{"compound": "MgAu5As", "space_group": "P4/mmm", "method": "r²SCAN", "small-sphere absorption in water over the 400–700 nm range [μm²/μm³]": 21, "small-sphere absorption in water over the 700–1350 nm range [μm²/μm³]": 2.8}
{"compound": "RuScZr", "space_group": "#63", "method": "r²SCAN", "small-sphere absorption in water over the 400–700 nm range [μm²/μm³]": 13, "small-sphere absorption in water over the 700–1350 nm range [μm²/μm³]": 4.5}
{"compound": "Ga11Mg3", "space_group": "#71", "method": "r²SCAN", "small-sphere absorption in water over the 400–700 nm range [μm²/μm³]": 5.1, "small-sphere absorption in water over the 700–1350 nm range [μm²/μm³]": 2.0}
{"compound": "BNi3", "space_group": "#82", "method": "r²SCAN", "small-sphere absorption in water over the 400–700 nm range [μm²/μm³]": 20, "small-sphere absorption in water over the 700–1350 nm range [μm²/μm³]": 3.9}
{"compound": "Ba2GeSb2", "space_group": "#12", "method": "r²SCAN+rVV10", "small-sphere absorption in water over the 400–700 nm range [μm²/μm³]": 12, "small-sphere absorption in water over the 700–1350 nm range [μm²/μm³]": 2.9}
{"compound": "Y2Pt4P3", "space_group": "I-4m2", "method": "r²SCAN", "small-sphere absorption in water over the 400–700 nm range [μm²/μm³]": 14, "small-sphere absorption in water over the 700–1350 nm range [μm²/μm³]": 5.4}
{"compound": "AuBa4Ir", "space_group": "#140", "method": "r²SCAN", "small-sphere absorption in water over the 400–700 nm range [μm²/μm³]": 28, "small-sphere absorption in water over the 700–1350 nm range [μm²/μm³]": 12}
{"compound": "Sc3Sn4", "space_group": "Cmcm", "method": "r²SCAN", "small-sphere absorption in water over the 400–700 nm range [μm²/μm³]": 13, "small-sphere absorption in water over the 700–1350 nm range [μm²/μm³]": 4.8}